First-principles data

r²SCAN on HSE06 geometries run on wurtzite ZnO [P6_3mc], Li dopant on a Zn site complexed with a Li dopant on a Zn site (Li_Zn–Li_Zn), charge -1, spin 1/2, about C1 symmetry, nucleus: Zn with 4 O at 1.95 to 1.98 Å, 1.98 Å from the atom with the most spin (remark: the isotropic part lacks core polarization) finished: isotropic hyperfine coupling constant of ⁶⁷Zn = -21.5 MHz, axial component (A∥ − A_iso)/2 of the ⁶⁷Zn hyperfine tensor = -2.60 MHz